tetragonal Ga3PSb2 [I-4m2] by r²SCAN+D3(BJ)-ATM → Voigt–Reuss–Hill shear modulus 40.27 GPa, modulus of elasticity (Hill average) 99.87 GPa, c11 125.1 GPa, c12 21.79 GPa, c13 44.87 GPa
cubic Na3ScI6 [Fm-3m], at 4.5 GPa by DFT-HSE06 → theoretical band gap E_g 3.09 eV